Computed values

r2SCAN+rVV10 run on GaMn₂Zn₅ (Pbam) finished: E_form = -0.14 eV atom⁻¹
LDA run on AgCdRbS₂ (P2/c) (remark: doubtful: it includes the strain energy of another functional's geometry) finished: E_form = -0.70 eV atom⁻¹
GGA-PBEsol run on Ag₄ScSr₂YZn₄ (C2/m) finished: E_form = -0.29 eV atom⁻¹
HSE run on AlPS₂Se₂ (P1) finished: E_form = -0.56 eV atom⁻¹
PET-MAD-S 1.6 (machine-learned potential) run on Cd2ZnSb2 (P3m1) finished: E_form = -0.02 eV atom⁻¹
rev-vdW-DF2 run on Bi₄CaO₈Sr (Cm) finished: E_form = -1.88 eV atom⁻¹
GGA-PBEsol run on CoGe4 (P3121) finished: E_form = -0.11 eV atom⁻¹
LDA run on ordered SiS₁.₅Se₀.₅ (P-1), P-1 ordered phase, 0% dissimilar pairs (remark: doubtful: it includes the strain energy of another functional's geometry) finished: E_form = -0.62 eV atom⁻¹